DFT results

Within MACE-MPA-0 (machine-learned potential), ordered FeSn0.5Si0.5 [#187] is found to have a bulk modulus K of 126 GPa.

infinite-layer CaFeO2 [#123] was studied in CHGNet 0.3.0 (machine-learned potential), where its bulk modulus K equals 83 GPa.

TiSi5N8 [#166] was studied in GFN1-xTB (tight binding), where its bulk modulus K equals 238 GPa.

Within MACE-MPA-0 (machine-learned potential), Ti3W3C2N4 [#156] is found to have a bulk modulus K of 276 GPa.

Mo2MnSi [#225] was studied in MACE-MPA-0 (machine-learned potential) (remark: not the ground state), where its bulk modulus K equals 215 GPa.

InGe [#216] was studied in MACE-MPA-0 (machine-learned potential), where its bulk modulus K equals 31 GPa.

CoPtGeSi [Pm] was studied in PET-OMat-S (machine-learned potential), where its bulk modulus K equals 163 GPa.

ordered Ba0.5Sr0.5ZrO3 [#123] was studied in rigid-ion Morse (force field), where its bulk modulus K equals 181 GPa.

ordered ZnSn0.5Ge0.5O3 [#146] was studied in SevenNet-0 (machine-learned potential), where its bulk modulus K equals 183 GPa.

Within GFN1-xTB (tight binding), Al6P5N [#157] is found to have a bulk modulus K of 72 GPa.

B1 LiCl was studied in DFT (PBE), where its bulk modulus K equals 32 GPa. As measured, it has a bulk modulus of 29.8 GPa.

Sc2AlGa3N6 [#10] was studied in PET-OMat-S (machine-learned potential), where its bulk modulus K equals 192 GPa.

Within vdW-DF-cx, InSe [#194] is found to have a bulk modulus K of 52 GPa. In the lab, InSe (phase not stated) shows a bulk modulus of 24 GPa.

Within SevenNet-l3i5+D3(BJ) (machine-learned potential), TiSiO4 [#65] is found to have a bulk modulus K of 234 GPa.

Within SevenNet-0 (machine-learned potential), Ir2PtNiSi4 [#6] is found to have a bulk modulus K of 161 GPa.

Within SevenNet-0+D3(BJ) (machine-learned potential), ordered BeSn0.5Si0.5N2 [#39] is found to have a bulk modulus K of 190 GPa.